DFT results

With r²SCAN+rVV10, we obtain for cesium praseodymium sulfide (CsPrS<sub>2</sub>) (space group P6<sub>3</sub>/mmc) a mean electron effective mass of 0.54 electron masses.
With r²SCAN+U, we obtain for MnPO<sub>4</sub> (space group C2/c) a mean electron effective mass of 1.30 electron masses.
With r2SCAN meta-GGA, we obtain for AgSbF6 (space group Fm-3m) a mean electron effective mass of 0.60 electron masses.
Calculations on cesium holmium yttrium selenide (Cs<sub>2</sub>HoYSe<sub>4</sub>) (space group P2/m) with r²SCAN+rVV10 yield a mean electron effective mass of 0.47 electron masses.
Calculations on RbLa2AgS4 (space group Cmcm) with r²SCAN+rVV10 yield a mean electron effective mass of 0.94 electron masses.
With r2SCAN meta-GGA, we obtain for potassium yttrium copper selenide (K<sub>2</sub>Y<sub>4</sub>Cu<sub>4</sub>Se<sub>9</sub>) (space group C2/m) a mean electron effective mass of 0.67 electron masses.
Calculations on thallium copper tantalum sulfide (TlCu<sub>2</sub>TaS<sub>4</sub>) (space group Ama2) with r2SCAN meta-GGA yield a mean electron effective mass of 1.30 electron masses.
Calculations on SbSeO<sub>3</sub>F (space group P2<sub>1</sub>/m) with r²SCAN+rVV10 yield a mean electron effective mass of 0.91 electron masses.
Calculations on Na₂LiAsBr₆ (space group R3) with r²SCAN+rVV10 yield a mean electron effective mass of 4.10 electron masses.
Calculations on ordered Mg<sub>0.125</sub>Zn<sub>0.875</sub>O (space group P3m1) with r2SCAN meta-GGA yield a mean electron effective mass of 0.24 electron masses.
With r²SCAN+rVV10, we obtain for K2NpTe3 (space group C2/m) a mean electron effective mass of 14.00 electron masses.
Calculations on EuH<sub>6</sub>S<sub>4</sub>O<sub>16</sub> (space group P-1) with r²SCAN+rVV10 yield a mean electron effective mass of 0.58 electron masses.
Calculations on NaPmS<sub>2</sub>O<sub>8</sub> (space group P2<sub>1</sub>/m) with r2SCAN meta-GGA yield a mean electron effective mass of 2.70 electron masses.
With r2SCAN meta-GGA, we obtain for AlCuGeSe<sub>4</sub> (space group I-4) a mean electron effective mass of 0.40 electron masses.
With r²SCAN+U, we obtain for Na3Ni2RuO6 (space group C2/m) a mean electron effective mass of 1.40 electron masses.
With r²SCAN+U, we obtain for potassium mercury uranium iodide (K<sub>2</sub>HgUI<sub>6</sub>) (space group R3) a mean electron effective mass of 16.00 electron masses.
Calculations on rubidium actinium tin sulfide (RbAcSnS<sub>4</sub>) (space group P2<sub>1</sub>/m) with r²SCAN+rVV10 yield a mean electron effective mass of 0.78 electron masses.
Calculations on Mn<sub>3</sub>Sb<sub>4</sub>N<sub>4</sub>H<sub>10</sub>O<sub>2</sub>S<sub>8</sub> (space group P-1) with r²SCAN+rVV10 yield a mean electron effective mass of 0.83 electron masses.
Calculations on (C<sub>8</sub>H<sub>14</sub>N<sub>2</sub>)Cl<sub>2</sub> (space group P-1) with r²SCAN+rVV10 yield a mean electron effective mass of 2.80 electron masses.
With r²SCAN+rVV10, we obtain for rubidium potassium thallium chloride (Rb<sub>2</sub>KTlCl<sub>4</sub>) (space group P2/m) a mean electron effective mass of 0.70 electron masses.
With r2SCAN meta-GGA, we obtain for sodium gadolinium yttrium oxide (Na<sub>2</sub>GdYO<sub>4</sub>) (space group I-4m2) a mean electron effective mass of 0.46 electron masses.
With r2SCAN meta-GGA, we obtain for Ca2VN3 (space group Cmc21) a mean electron effective mass of 2.20 electron masses.
With r²SCAN+rVV10, we obtain for silver indium hafnium telluride (AgInHfTe<sub>3</sub>) (space group P2<sub>1</sub>/m) a mean electron effective mass of 0.75 electron masses.
With r²SCAN+rVV10, we obtain for C<sub>4</sub>N<sub>5</sub>S<sub>3</sub> (space group P-1) a mean electron effective mass of 5.70 electron masses.